Calculated properties

- Ti$_{8}$Ir$_{2}$Ga (space group C2/m): r2SCAN resistivity times mean free path along worst axis 47.0 ×10⁻¹⁶ Ω m²
- La12Zn5In (space group Immm): r2SCAN resistivity times mean free path along worst axis 43.2 ×10⁻¹⁶ Ω m²
- Zr$_{3}$Ru$_{4}$Sb (space group R$\bar{3}$m): r2SCAN resistivity times mean free path along worst axis 26.3 ×10⁻¹⁶ Ω m², spin polarisation of current 46 %
- La$_{2}$B$_{3}$Br (space group P$\bar{6}$m2): r2SCAN resistivity times mean free path along worst axis 42.5 ×10⁻¹⁶ Ω m²
- Ag4AuZn10 (space group C2/m): r2SCAN resistivity times mean free path along worst axis 10.5 ×10⁻¹⁶ Ω m²
- i-MAX Zr$_{2}$Cr$_{4}$Al$_{3}$C$_{3}$: r2SCAN resistivity times mean free path along worst axis 59.8 ×10⁻¹⁶ Ω m²
- SrAg$_{2}$Ga$_{2}$ (space group I4/mmm): r2SCAN resistivity times mean free path along worst axis 19.8 ×10⁻¹⁶ Ω m²
- Sc$_{2}$Ru$_{3}$Zn (space group R$\bar{3}$m): r2SCAN resistivity times mean free path along worst axis 15.0 ×10⁻¹⁶ Ω m², spin polarisation of current -16 %
- Yb$_{2}$MgReO$_{6}$ (space group P2$_{1}$/c): r2SCAN resistivity times mean free path along worst axis 218 ×10⁻¹⁶ Ω m², spin polarisation of current 100 %
- LaSc$_{2}$Ni$_{9}$ (space group P6$_{3}$/mmc): r2SCAN resistivity times mean free path along worst axis 16.4 ×10⁻¹⁶ Ω m², spin polarisation of current 0.0 %
- vanadium diantimonide (VSb$_{2}$) (space group C2/m): r2SCAN resistivity times mean free path along worst axis 275 ×10⁻¹⁶ Ω m²
- Gd$_{5}$Sn$_{3}$O (space group I4/mcm): r2SCAN resistivity times mean free path along worst axis 132 ×10⁻¹⁶ Ω m², spin polarisation of current 100 %
- ZrMnSb$_{2}$ (space group C2/m): r2SCAN resistivity times mean free path along worst axis 74.8 ×10⁻¹⁶ Ω m²
- TiFe$_{5}$Co$_{6}$ (space group Cmmm): r2SCAN resistivity times mean free path along worst axis 13.8 ×10⁻¹⁶ Ω m², spin polarisation of current 54 %
- ErNiB$_{4}$ (space group I4/mmm): r2SCAN resistivity times mean free path along worst axis 22.9 ×10⁻¹⁶ Ω m²
- Tl$_{5}$AsTe (space group P2$_{1}$/m): r²SCAN+rVV10 resistivity times mean free path along worst axis 196 ×10⁻¹⁶ Ω m²
- Sr$_{2}$Rh$_{3}$CuBi$_{4}$ (space group P$\bar{4}$m2): r²SCAN+rVV10 resistivity times mean free path along worst axis 29.2 ×10⁻¹⁶ Ω m²
- MgRu$_{5}$Si$_{4}$ (space group P4/mmm): r2SCAN resistivity times mean free path along worst axis 32.2 ×10⁻¹⁶ Ω m²
- Ca2NiVO6 (space group P21/m): r²SCAN+U resistivity times mean free path along worst axis 59.3 ×10⁻¹⁶ Ω m², spin polarisation of current 100 %
- Ag$_{4}$SF$_{4}$ (space group C2/m): r2SCAN resistivity times mean free path along worst axis 84.4 ×10⁻¹⁶ Ω m²
- LaCu$_{5}$Au$_{7}$ (space group Imm2): r2SCAN resistivity times mean free path along worst axis 21.6 ×10⁻¹⁶ Ω m²
- Ni$_{4}$GaSi (space group Pmc2$_{1}$): r2SCAN resistivity times mean free path along worst axis 29.7 ×10⁻¹⁶ Ω m²
- 1T-chromium disulfide: r²SCAN+rVV10 resistivity times mean free path along worst axis 20.3 ×10⁻¹⁶ Ω m², spin polarisation of current 61 %
- Ti$_{4}$TaPt$_{5}$ (space group P4/mmm): r2SCAN resistivity times mean free path along worst axis 12.0 ×10⁻¹⁶ Ω m²
- C40 VGe2 (space group P6422): r2SCAN resistivity times mean free path along worst axis 27.3 ×10⁻¹⁶ Ω m², spin polarisation of current -46 %
- ErCo₂B₂ (space group No. 139): r2SCAN resistivity times mean free path along worst axis 17.0 ×10⁻¹⁶ Ω m²
- CrZn$_{5}$ (space group Cmmm): r2SCAN resistivity times mean free path along worst axis 15.8 ×10⁻¹⁶ Ω m²
- Zr$_{3}$Co$_{8}$Ga (space group P3m1): r2SCAN resistivity times mean free path along worst axis 88.0 ×10⁻¹⁶ Ω m²
- Ni$_{7}$Pd (space group P$\bar{6}$m2): r2SCAN resistivity times mean free path along worst axis 7.22 ×10⁻¹⁶ Ω m², spin polarisation of current 29 %
- Y$_{3}$Te$_{4}$ (space group Pbam): r²SCAN+rVV10 resistivity times mean free path along worst axis 94.7 ×10⁻¹⁶ Ω m²
- Ti$_{2}$N$_{2}$F (space group I4/mmm): r2SCAN resistivity times mean free path along worst axis 20.8 ×10⁻¹⁶ Ω m²
- ZnGa$_{5}$Al$_{2}$ (space group P$\bar{1}$): r2SCAN resistivity times mean free path along worst axis 7.53 ×10⁻¹⁶ Ω m²